1. interstitial H in amorphous In-Al-Zn oxide (In:Al:Zn = 3:1:2): HSE06 (remark: a learned potential made the glass; probably too shallow; leaves out levels buried in the valence band) std. dev. over sites of the occupied H KS level, charge -1 0.20 eV